α-cristobalite SiO2(101) slab bearing 4.9 single silanols (≡Si-OH) per square nanometer of surface, band of the bend of OH bonded to Hf and Si (one mode per cell) at the reacting site after the step Hf-O-H* + GaMe3 → Hf-O-GaMe2* + CH4 (earlier: HfCl4 binds at O-H and loses Cl as HCl, then H2O replaces the grafted group's Cl with OH, releasing HCl (three times)), in-plane cell area of 1.6 nm² by r²SCAN+rVV10 (remark: the product may have lower forms) => assigned motion's contribution to the vibrational band 70 %